Calculations on gaseous HfF(NH3) (name: amminefluorohafnium) with binary-encounter-Bethe (BEB) theory on Hartree-Fock orbitals with an ωB97M-V threshold (remark: not checked against measurements; its ionization threshold is unsure; Hartree-Fock's electronic state may differ from DFT's) yield a total ionization cross section at an incident electron energy of 50 eV of 9.95 Å², a total ionization cross section at an incident electron energy of 70 eV of 10.0 Å², a total ionization cross section at an incident electron energy of 100 eV of 9.48 Å², a total ionization cross section at an incident electron energy of 200 eV of 7.43 Å², a total ionization cross section at an incident electron energy of 500 eV of 4.39 Å² and a total ionization cross section at an incident electron energy of 1000 eV of 2.67 Å².

With RPBE on rescaled PBEsol geometries, we obtain for the (223) facet of titanium nitride (TiN) (Fm-3m, no. 225) (unreconstructed vicinal with (111) terraces ending in N, minimum-energy edge termination in PBEsol with chemical potentials halfway between their limits, least coordinated site 3-coordinate N, 0.33 N missing per repeat compared with bulk and terraces) (remark: not checked against measurements) an electron work function of 5.8 eV. Experimentally, TiN (Fm-3m) has a work function of 3.74 eV (approximate value).

Calculations on the cleavage of the Si-N bond in Si(OH)3-NH2 (a Si3N4 model cluster) by aqueous F⁻ (1 further explicit water, etchant at 1 mol/L, associative path) with r2SCAN-D4/SMD//B3LYP-D4 (remark: this method missed its lab check; the change with temperature is unreliable; with so few waters the separated reactants lie too high, so the etchant seems too reactive; ωB97M-V's Si-N barriers are far below those from measured etch rates) yield a log10(k_Eyring/s⁻¹) per bond at 80 °C with 1 mol/L etchant of 9.4.

With r2SCAN+rVV10, we obtain for a short-circuited Al(111)/wurtzite Al0.67Sc0.33N(0001)/Al(111) capacitor (8 cation planes thick, ordered alloy with zigzag chains of the rarer cation, fcc Al strained to fit the film, abrupt single-domain model, with 1/3 H added for each outermost cation at its top interface, polarized toward the top interface, at the interface that the polarization points toward) (remark: not checked against measurements; an electrode reconstructed) a surface density of contacts between the film's H and the electrode's Al of 3.6 per nm², a d_min(H_film–Al_electrode) of 1.62 angstrom, a mean separation of film H and electrode Al atoms in contact across the interface of 1.62 angstrom, a surface density of contacts between the film's Sc and the electrode's Al of 10.9 per nm², a d_min(Sc_film–Al_electrode) of 3.16 angstrom and a mean separation of film Sc and electrode Al atoms in contact across the interface of 3.19 angstrom.

With scalar-relativistic ωB97M-V, we obtain for a two-atom system of uncharged Sr and Rh in free space (lowest-lying state found, measured from the free-atom dissociation limit) (remark: not checked against measurements) an interatomic potential at 2.2 Å of -1.350 eV.

With RPBE on r2SCAN+rVV10 geometries, we obtain for one Y atom on free-standing monolayer 1H-MoTe2 with two Te vacancies, one in each face and as close as they can be (remark: the same calculation in r2SCAN+rVV10 missed its lab check) an adsorption energy at the most stable site, relative to the isolated atom (positive = bound) of 3.96 eV, a saddle-point energy for permeation relative to the free atom of -3.15 eV, a ΔE at the most stable site, relative to an adatom on the defect-free sheet of -2.65 eV and an energy relative to an adatom on the pristine sheet at the transition state for passing through of -1.84 eV.

With r2SCAN+rVV10, we obtain for GaMe3 adsorbed on fluorinated bixbyite Y2O3(111), with 3.1 bridging F per nm² (molecularly adsorbed at 0.52 per nm²) a shortest interfacial C-Y bond, adsorbate C to substrate Y of 2.74 angstrom, a shortest interfacial Ga-O bond, adsorbate Ga to substrate O of 1.97 angstrom, a largest adsorption-induced change in Ga-C bond length of 0.088 angstrom and a largest adsorption-induced change in C-H bond length of 0.012 angstrom.

Calculations on the P21/c monoclinic phase of Hf0.5Zr0.5O2 with Lu dopants on 12.5% of cation sites and Ta co-dopants on 12.5% (fully relaxed, single Hf12Zr12Lu4Ta4O64 SQS) with r2SCAN+rVV10 yield a calculated density of 8.526 g/cm3 and an effective IR-active phonon frequency of 340 cm-1.

Calculations on the gas-phase dissociative electron attachment e⁻ + tBuI → tBu⁻ + I (parent molecule: tert-butyl iodide) with ωB97M-V//ωB97X-D3(BJ) (remark: not checked against measurements) yield a thermodynamic threshold (T = 0 K) of 2.35 eV.

Calculations on lithium interstitial in amorphous La2Si2O7 (EF at midgap) with PBEsol on r2SCAN geometries (remark: not checked against measurements; a learned potential made the glass) yield a most stable charge state of 1 e.

Calculations on N on O's site in amorphous In-Ga-Zn oxide (In:Ga:Zn = 2:1:1) (at an O site originally bonded to Zn at 1.97 Å, In at 2.16 Å, In at 2.18 Å, In at 2.26 Å) with HSE06 (remark: a learned potential made the glass; not checked against measurements, and a related check on crystals missed; one site in one model) yield a (1+/1-) defect level above the top of the valence band of 1.44 eV.

With HSE06, we obtain for an oxygen-site vacancy complexed with an oxygen-site vacancy (V_{O}–V_{O}) in baddeleyite-type hafnium oxide (charge-state-specific ground-state geometry) (remark: the pair may not be bound; not checked against measurements) an Ω_rel for q = +2 with EF at the valence-band maximum of -0.4 Å3, a relaxation volume in charge state +2 with the Fermi level at the conduction band minimum of -0.2 Å3, a dE_f/dε_∥ ((001) biaxial strain, tension positive, charge state +2, EF = E_VBM) of 33 meV/% and a formation energy change per unit tensile strain under [100] uniaxial stress, q = +2, EF at the valence band maximum of 38 meV/%.

With HSE06, we obtain for arsenic at the aluminum position (As_{Al}) in α-alumina (neutral charge state) a d_As–O (3 nearest O) of 2.01 angstrom, a k_stretch(As–O) for the 3 nearest O atoms of 3.1 eV/Å², a 4th to 6th shortest As–O interatomic distance of 2.13 angstrom and a k_stretch(As–O) for the 4th–6th nearest O of 1.1 eV/Å².

With PBEsol + Landauer transport, we obtain for the Σ41 (540)[001] symmetric tilt grain boundary in fcc Ag (remark: the same calculation in r2SCAN missed its lab check; a lower structure may exist; may depend on the cell's size) a resistance–area product (RA) of 0.0742 fΩ m², an average reflection probability R of 6.27 % and a Landauer conductance divided by cross-sectional area of 0.8447 ×10¹⁵ S/m².

With r2SCAN, we obtain for wurtzite Al0.67Sc0.33N doped with 16.7% B on the cation sites ((0001) layer biaxially strained by -3%, one quasi-random Al24Sc16B8N48 structure, one polar domain) (remark: not checked against measurements) a C11 of 313 GPa, a C12 of 175 GPa, a C13 of 127 GPa, a C33 of 260 GPa and a C44 of 76 GPa.

Calculations on the aqueous conversion of [Ti(C3H6NO2)(OH)3(H2O)] (distorted octahedral, singlet, ligand bound by 1 amine N and 1 carboxyl O) to [Ti(C3H7NO2)(OH)4] (trigonal bipyramidal, singlet, ligand bound by 1 carboxyl O, protonated at amine N) (balanced by liquid water; ligand, in any protonation state: β-alaninate) with r2SCAN-D4/SMD//B3LYP-D4 with no outer waters (remark: not checked against measurements) yield a standard Gibbs energy change at 25 °C of -10.5 kJ mol⁻¹.

With optB88-vdW//rev-vdW-DF2, we obtain for N(CH3)3* → CH3N(CH2)CH3* + H* on Ni(111) (remark: the same calculation in rev-vdW-DF2 missed its lab check) an energy barrier for the surface reaction from the adsorbed initial state of 0.92 eV and an ETS relative to the gas-phase reactant of -0.29 eV.

Calculations on tin at the silicon position (Sn_{Si}) in tetragonal molybdenum disilicide with r2SCAN (remark: not checked against measurements) yield a relaxation volume ΔV_rel of 9.4 Å3, a formation energy sensitivity to equibiaxial tensile strain in the (001) plane, ∂E_form/∂ε of -181 meV/% and a dE_f/dε (uniaxial stress ∥ [100], tensile ε > 0) of -69 meV/%.

With r2SCAN, we obtain for a Si dangling bond (backed by three Si, a model of the Pb1 centre) with added H near the interface of nitrided-SiO2/Si(001) (at a depth of 0.6 Å in the Si from interface 2) (remark: one site in one model; this method missed its lab check) a Si–H bond length in charge state 0 of 1.487 angstrom, a ν̃_harm(Si-H), charge state 0 of 2194 cm-1, an anharmonic Si–H stretching frequency, charge state 0 of 2126 cm-1, a harmonic Si–D stretching frequency, charge state 0 of 1579 cm-1 and an anharmonically corrected Si-D stretch wavenumber for charge state 0 of 1543 cm-1.

With HSE06, we obtain for tetragonal (P42/nmc) ZrO2 with La on 6.25% of the cation sites and F on 3.12% of the anion sites (stress-free, one quasi-random Zr30La2O62F2 cell) (remark: not checked against measurements) an average high-frequency dielectric constant ε∞ of 4.63.

With HSE06 on r2SCAN geometries, we obtain for a Zn atom (bonded to 3 O; to 4 O without the defect; 3.11 Å from the defect) at interstitial H (charge -1; as a hydroxyl; nearest metals In at 2.6 Å, In at 2.7 Å, In at 2.7 Å, Zn at 2.9 Å and Zn at 3.1 Å) in amorphous In-Zn-O with In:Zn = 1:1 (remark: such values missed their lab check; a learned potential made the glass; metals trap two of the electrons, and in HSE06 such forms are almost never as stable as charge +1; includes a lasting rearrangement of the glass) a ⁶⁷Zn NMR quadrupolar coupling parameter C_Q of 21.2 MHz.

With PBE0-D3(BJ)//ωB97X-D3(BJ), we obtain for the gas-phase dissociative ionization e⁻ + YH3 → YH2 + H⁺ + 2 e⁻ (remark: not checked against measurements) a thermodynamic threshold (T = 0 K) of 16.53 eV.

Calculations on Ir on In's site in zinc-blende InP (F-43m) (net spin 0 μB at charge +2 and 1 μB at charge +1) with HSE06 (remark: such barriers missed their lab check, and real ones can be far lower) yield an activation barrier for capture of an electron at charge +2, Marcus model of 1.00 eV, a classical activation energy for hole capture at charge +1, from the CC diagram of 0.03 eV and a hole capture barrier from Marcus theory (initial charge state +1) of 0.02 eV.

Calculations on the reaction SiCl2* → SiCl* + Cl* on Ni/Si-terminated NiSi(111) precovered with 3.5 Cl per nm² (supercell area of 1.16 nm²) with harmonic transition-state theory on optB88-vdW//rev-vdW-DF2 (remark: the same calculation in rev-vdW-DF2 missed its lab check on clean surfaces' barriers; the saddle has no imaginary mode on a rigid slab; the surface itself rearranges; the layer rearranges into a higher form than its reference, and a lower one may exist) yield a log10 kf(200 °C) in s⁻¹ of 7.8, a log10 kf(300 °C) in s⁻¹ of 8.6, a log10 kf(400 °C) in s⁻¹ of 9.1 and a log₁₀(k_−1/s⁻¹), reverse step, per site with θ = 1 for each reacting adsorbate, T = 300 °C of 3.5.